Computed values

| Formula | Symmetry | Case | Method | Remark | Result | lab value |
|---|---|---|---|---|---|---|
| yttrium scandium gallium oxide YSc5Ga6O18 | P3 | - | SCAN | doubtful: it includes the strain energy of another functional's geometry | enthalpy of formation -3.03 eV/atom | - |
| Au-Ni-Sn compound Au2Ni3Sn2 | R-3m | neutral Au self-interstitial, 28-atom host supercell | HSE06 | - | density of electronic states g(E) within roughly 0.4 eV on either side of the Fermi level 0.316 states/eV per atom | - |
| tin platinum sulfide SnPtS4 | P2/m | - | r²SCAN+D3(BJ)-ATM+SOC | - | directionally averaged hole effective mass (harmonic mean) 1.022 m_e; mixing enthalpy with respect to P-3m1 SnS2 and P-3m1 PtS2 -16.73 meV per atom | - |
| La5As4S | I4/mmm | (110) face, d_slab = 6.1 Å | r²SCAN+D4 | - | density of electronic states g(E) within roughly 0.2 eV on either side of the Fermi level 0.316 states/eV per atom | - |
| cesium strontium tin sulfide Cs2SrSn2S4 | C2/m | (100) face, d_slab = 7.9 Å | HSE06 | - | surface energy σ 0.12 J/m² | - |
| Fe-Co-Pt-Ni compound FeCo2Pt5Ni2 | P2/m | - | EAM (force field) | without LO-TO splitting | highest optical phonon frequency at Γ 244 cm-1 | - |
| fluorite-type PtAl2 | Fm-3m | Cr substituting for Al, 1 in 16 | PBEsol | - | substitution energy 2.00 eV | - |
| La-Pd-Rh-Hg compound LaPd3RhHg | R3m | - | MACE-MPA-0 (machine-learned potential) | - | enthalpy of formation -0.53 eV/atom | - |
| Gd-Tl compound Gd2Tl | P6_3/mmc | - | HISS | - | calculated band-gap energy 0.00 eV | - |
| magnesium iron germanide MgFe6Ge6 | P6/mmm | (10-11) face, d_slab = 11.3 Å | PBEsol | - | surface energy σ 1.69 J/m² | - |
| Ag-Al compound AgAl | Fd-3m | Ge-for-Al substitution, 1 in every 16 substituted | r2SCAN | - | cell parameter a 8.093 Å; ⟨d_NN⟩ (dopant site, 12-fold coordination) 2.890 Å; change in average atomic volume 0.595 % | - |
| carborundum (SiC) | Amm2 | neutral C vacancy (next to 4 Si), 48-atom simulation cell, C-rich chemical potentials | HSE06 | - | ΔE_f 1.93 eV | - |
| Cr-Rh-Ga compound CrRh6Ga | P4/mmm | neutral Ga-on-Rh antisite defect (next to 4 Ga and 8 Rh), 32-atom supercell, referenced to the pure elements | rMS-RPBEl | doubtful: it includes the strain energy of another functional's geometry | ΔE_f -0.77 eV | - |
| FePt3 | P63/mmc | - | HSE06 | - | density of electronic states g(E) within roughly 0.2 eV on either side of the Fermi level 0.326 states/eV per atom; spin polarization near E_F -41.95 %; largest single-site spin moment (m_max) 3.814 μ_B | FePt3 (Cu3Au type, Pm-3m): ordered moment 3.3 μB (for Fe, atomically ordered, neutron diffraction) |
| magnesium monoxide (MgO) | P6_3mc | (11-20) face, d_slab = 8.1 Å | PBEsol | - | calculated lowest direct bandgap 2.903 eV | bulk MgO (Fm-3m): band gap 7.77 eV |
| InGa3P3Sb | Pm | Pb-for-In substitution, 1 in every 4 substituted | HSE06 | - | calculated maximum gap around the Fermi energy 0.418 eV; calculated energy gap between occupied and unoccupied states 0.000 eV | - |